According to r²SCAN+rVV10, AlN(10-10), with one F on each top Al and one H on each top N, after adsorbing 6.5 HF per nm² (periodic surface cell, 0.93 nm² in area) (remark: a rebuilt layer, which a real surface needn't reach) has a mean Bader charge before the modification (surface Al bonded to 1 F of the added atoms) of 2.51 e, a mean Bader charge after the modification (surface Al bonded to 1 F of the added atoms) of 2.54 e, a mean length of the intact back bonds to N before the modification (surface Al bonded to 1 F of the added atoms) of 1.885 Å and a mean length of the intact back bonds to N after the modification (surface Al bonded to 1 F of the added atoms) of 1.884 Å.
According to r²SCAN+rVV10, amorphous HfO2 with 6.7 OH/nm² after adsorption of 0.8 HCl/nm² (periodic surface cell, 1.20 nm² in area) (remark: a rebuilt layer, which a real surface needn't reach; one patch of a glass that a learned potential made) has a mean Bader charge before the modification (surface Hf bonded to 1 Cl of the added atoms) of 2.67 e, a mean Bader charge after the modification (surface Hf bonded to 1 Cl of the added atoms) of 2.71 e, a mean length of the intact back bonds to O before the modification (surface Hf bonded to 1 Cl of the added atoms) of 2.102 Å and a mean length of the intact back bonds to O after the modification (surface Hf bonded to 1 Cl of the added atoms) of 2.184 Å.
At the r²SCAN+rVV10 level, the (0001) surface of α-Al2O3 with 15.3 HCl per nm² adsorbed on the clean surface (periodic surface cell, 1.37 nm² in area) (remark: a rebuilt layer, which a real surface needn't reach) shows a mean Bader charge before the modification (surface Al bonded to 1 Cl of the added atoms) of 2.60 e, a mean Bader charge after the modification (surface Al bonded to 1 Cl of the added atoms) of 2.58 e, a mean length of the intact back bonds to O before the modification (surface Al bonded to 1 Cl of the added atoms) of 1.916 Å and a mean length of the intact back bonds to O after the modification (surface Al bonded to 1 Cl of the added atoms) of 1.838 Å.
At the r²SCAN+rVV10 level, hydroxylated low-cristobalite SiO2(101) with 4.9 non-geminal silanols per nm², after 1.2 HCl per nm² have adsorbed (periodic surface cell, 1.63 nm² in area) shows a mean Bader charge before the modification (surface O bonded to 1 H of the added atoms) of -1.45 e and a mean Bader charge after the modification (surface O bonded to 1 H of the added atoms) of -1.34 e.
At the r²SCAN+rVV10 level, the (0001) surface of β-Si3N4 at initial F and NH coverages of 6.0 and 6.0 nm⁻², respectively, after substitution of 3 F for each of 0.7 N atoms per nm² (periodic surface cell, 1.50 nm² in area) (remark: a rebuilt layer, which a real surface needn't reach) shows a mean Bader charge before the modification (lifted surface Si bonded to 2 F of the added atoms) of 3.27 e, a mean Bader charge after the modification (lifted surface Si bonded to 2 F of the added atoms) of 3.34 e, a mean length of the intact back bonds to N before the modification (lifted surface Si bonded to 2 F of the added atoms) of 1.715 Å and a mean length of the intact back bonds to N after the modification (lifted surface Si bonded to 2 F of the added atoms) of 1.703 Å.
At the r²SCAN+rVV10 level, initially bare amorphous InGaZnO4, after replacing 3.4 O per nm² by 2 Br each (1.16 nm² cell) (remark: a rebuilt layer, which a real surface needn't reach; one patch of a glass that a learned potential made) shows a mean Bader charge before the modification (surface Zn bonded to 1 Br of the added atoms) of 1.30 e, a mean Bader charge after the modification (surface Zn bonded to 1 Br of the added atoms) of 1.26 e, a mean length of the intact back bonds to O before the modification (surface Zn bonded to 1 Br of the added atoms) of 1.981 Å and a mean length of the intact back bonds to O after the modification (surface Zn bonded to 1 Br of the added atoms) of 1.944 Å.
At the r²SCAN+rVV10 level, initially clean Si(100)-p(2×2) with buckled dimers after adsorption of 6.8 HCl molecules per nm² (periodic surface cell, 1.18 nm² in area) (remark: a rebuilt layer, which a real surface needn't reach) shows a mean Bader charge before the modification (surface Si bonded to 1 H of the added atoms) of 0.00 e, a mean length of the intact back bonds to Si before the modification (surface Si bonded to 1 H of the added atoms) of 2.359 Å and a mean length of the intact back bonds to Si after the modification (surface Si bonded to 1 H of the added atoms) of 2.353 Å.
According to r²SCAN+rVV10, initially bare (110)-oriented rutile TiO2 after a surface uptake of 2.6 × 10¹⁴ HF/cm² (periodic surface cell, 1.15 nm² in area) (remark: a rebuilt layer, which a real surface needn't reach; sensitive to the slab's thickness) has a mean Bader charge before the modification (surface O bonded to 1 H of the added atoms) of -1.04 e, a mean Bader charge after the modification (surface O bonded to 1 H of the added atoms) of -1.23 e, a mean length of the intact back bonds to Ti before the modification (surface O bonded to 1 H of the added atoms) of 1.817 Å and a mean length of the intact back bonds to Ti after the modification (surface O bonded to 1 H of the added atoms) of 2.015 Å.